formula; symmetry; method; net magnetic moment [μB/atom]
NaSbTe2; R-3m, no. 166; r2SCAN+rVV10; 0.00
Ni3MnGe2; P21/m, no. 11; r2SCAN+rVV10; 0.00